ωB97M-V//r2SCAN+rVV10 gives the reaction O-H* + Ru(tmm)(CO)3 → O-Ru(CO)3(tmm·H)* (Ru(tmm)(CO)3 = tricarbonyl(trimethylenemethane)ruthenium) at a full inhibitor layer of trimethoxy(propyl)silane (bound by Si(nPr)(OMe)3 + H* → SiC5H13O2* + CH4O; 2.8 per nm²) on a-SiO2 with a surface OH coverage of 4.1 per nm² (in-plane cell area 1.45 nm²) (remark: not checked against measurements; from a constrained structure, not a true saddle; one patch of a glass that a learned potential made; the slab has a lower form; the true top may be higher) an apparent barrier (transition state vs. separated reactants) of 1.61 eV, an activation energy from the adsorbed state of 2.12 eV and a shift of the transition-state energy by the inhibitor, inhibited less uninhibited surface, each at its best site of 1.48 eV.